First-principles data

When the (010) surface of SrPd2Al [Pnma] is calculated with r2SCAN, the work function Φ is 3.4 eV.